Calculated properties

Mg2V2O7 (C2/m), -1.5% biaxial strain in the (100) plane, other dimensions held by GGA-PBEsol (remark: without LO-TO splitting) → highest zone-center phonon 932 cm⁻¹
FePt4 (I4/m) by EAM (force field) (remark: without LO-TO splitting) → highest zone-center phonon 193 cm⁻¹